Computed values

H-terminated Ge(001)-(2×1) except at the reaction site, reaction SbH3(g) → SbH2* + H* (dissociative adsorption) at the two atoms of one dimer (bare Ge and bare Ge), 2.56 nm² simulation cell by r2SCAN+rVV10 (remark: this method missed its lab check on barriers) -> activation barrier (from the adsorbed state) 0.44 eV, transition-state energy (relative to the separated reactants) -0.30 eV, reverse barrier 1.82 eV
P at the symmetric [1-100] tilt grain boundary with (11-23) boundary plane in hcp Ru, A = 0.83 nm² per solute by RPBE (remark: only its sign in r2SCAN was checked against measurements) -> Rice-Wang change in the work of separation per solute atom (negative if embrittling) (solute at its most stable site on either fracture surface) -1.51 eV